Computed values

crystal	space group	functional	Sc 3d PDOS per atom integrated over occupied states	occupied Sc 3d band center relative to the Fermi level [eV]	Ni 3d PDOS per atom integrated over occupied states	occupied Ni 3d band center relative to the Fermi level [eV]	Si 3p PDOS per atom integrated over occupied states	occupied Si 3p band center relative to the Fermi level [eV]
NiSc4Si8	Pmm2	r²SCAN	2.1	-2.18	8.9	-3.07	2.9	-3.55